Formula, Space group, Case, Functional, Remark, Common logarithm of the equilibrium Cl-to-host atom ratio in solid solution at 100 °C, Common logarithm of the equilibrium Cl-to-host atom ratio in solid solution at 400 °C, Common logarithm of the equilibrium Cl-to-host atom ratio in solid solution at 800 °C
ZrB₂, P6/mmm, "Clᵢ center, under 1 bar of Cl2, if no compound forms", r²SCAN, not checked against measurements, -154.6, -88.0, -57.0
MoSi₂, I4/mmm, "Clᵢ center, under 1 bar each of HCl and H2, if no compound forms", RPBE on rescaled r²SCAN geometries, not checked against measurements, -125.8, -72.1, -47.0
W, Pm-3n, "interstitial Cl, under 1 bar each of HCl and H2, if no compound forms", r²SCAN+rVV10 on rescaled r²SCAN geometries, not checked against measurements, -102.6, -59.4, -39.3
ZrSi₂, Cmcm, "Clᵢ center, Cl takes a site of Si and pushes that atom out, under 1 bar each of HCl and H2, if no compound forms", RPBE on rescaled r²SCAN geometries, not checked against measurements, -72.5, -42.3, -28.1